diffusion of the pair of substitutional Co and a vacancy on Al sites in bulk CsCl-type IrAl by GGA-PBEsol (remark: not checked against measurements; its electronic state is unsure) → migration activation energy 2.98 eV
diffusion of the pair of substitutional C and a vacancy on Si sites in bulk tetragonal WSi2 by r²SCAN (remark: this method missed its lab check) → migration activation energy 1.73 eV
IrSi (space group Pnma, orthorhombic), Li diffusing by the vacancy mechanism, Si-site species + V_Si pair, cell setting with b < a < c by PBEsol on r2SCAN geometries (remark: not checked against measurements; activation energies built on it missed their lab check) → diffusion barrier along [010] 0.81 eV, upper-bound activation energy for migration in three dimensions 1.61 eV, E_saddle,max (solute hops) − E_min (solute–vacancy pair) 0.18 eV
Mo2C (space group Pbcn, orthorhombic), Sb diffusing by the vacancy mechanism, on the Mo site, paired with a V_Mo, axes a < c < b by r²SCAN (remark: not checked against measurements; activation energies built on it missed their lab check) → diffusion barrier along [100] 4.19 eV, upper bound on Em for in-plane migration in (010) 4.25 eV, upper-bound activation energy for migration in three dimensions 4.30 eV, E_saddle,max (solute hops) − E_min (solute–vacancy pair) 3.93 eV
ZrB2 (space group P6/mmm, hexagonal), Os diffusing by the vacancy mechanism, occupying the Zr lattice site, associated with a missing Zr atom by r²SCAN (remark: not checked against measurements; activation energies built on it missed their lab check) → migration barrier within the (001) plane 5.14 eV, upper-bound activation energy for migration in three dimensions 7.35 eV, E_saddle,max (solute hops) − E_min (solute–vacancy pair) 4.23 eV
diffusion of the interstitial N along the coincidence interface of tetragonal MoSi2(110) with β-Si3N4(0001), matched at 3:1 surface cells, rotated by 29.9°, Si3N4 strained by 3.1% and 2.8% by GGA-PBEsol (remark: the same calculation in r2SCAN missed its lab check; an idealized interface) → migration energy barrier in the [-111] direction 2.25 eV, in-plane diffusion barrier normal to [-111] 2.25 eV, excess migration barrier over bulk for the easiest direction 1.31 eV, migration barrier in the easiest direction minus the bulk's, plus the segregation energy -2.61 eV
MoC (space group P-6m2), Ta migration by the vacancy mechanism, on Mo's site, paired with a vacancy of Mo by optB86b-vdW on r2SCAN geometries (remark: not checked against measurements; activation energies built on it missed their lab check) → migration barrier within the (001) plane 3.11 eV, upper-bound activation energy for migration in three dimensions 3.24 eV, E_saddle,max (solute hops) − E_min (solute–vacancy pair) 2.64 eV
hexagonal GeO2, migration of the Fe interstitial, path: the lowest for long-range travel along one line, charge +3 by HSE06 (remark: not checked against measurements) → migration barrier Em 0.35 eV, activation volume for migration (positive when the barrier increases with pressure) 6.2 Å³